DFT results

Within DFT (PBEsol), the point defect P<sub>S</sub> in ordered CdS<sub>0.25</sub>Se<sub>0.75</sub> (space group No. 25) (1 in 4) is found to have a substitutional energy of 2.15 eV.
Within r2SCAN meta-GGA, the neutral point defect V<sub>Ti</sub> in Zn<sub>2</sub>NbTi (space group No. 123) (32-atom cell) is found to have an average outward displacement of the defect's nearest neighbors of -0.038 Å and a largest displacement magnitude among host-lattice atoms of 0.044 Å.
La<sub>2</sub>Sr(10-11) (space group No. 164) (15.5 Å film) was studied in HSE06 hybrid DFT, where its theoretical E<sub>gap</sub> equals 0.00 eV.
Al<sub>2</sub>IrSc(001) (space group No. 63) (10.5 Å film) was studied in HSE06 hybrid DFT, where its theoretical E<sub>gap</sub> equals 0.00 eV.
Ta3V3N10 (space group Amm2) was studied in r2SCAN meta-GGA (remark: doubtful), where its electron effective mass m* equals 0.86 m_e.
Within r2SCAN meta-GGA, the point defect Zn<sub>Cu</sub> (next to 6 Au and 6 Cu) in Cu<sub>5</sub>Au<sub>4</sub> (space group No. 139) (1 in 15) (remark: doubtful: it includes the strain energy of another functional's geometry) is found to have a substitutional energy of -0.42 eV.
Within HSE06 hybrid DFT, InNa<sub>5</sub>O<sub>4</sub>(001) (space group No. 59) (10.9 Å film) is found to have a theoretical E<sub>gap</sub> of 2.43 eV.
Within HSE06 hybrid DFT, CuAgYCa (space group No. 216) is found to have an average DOS within approximately ±0.4 eV of the Fermi level of 0.606 states/eV per atom.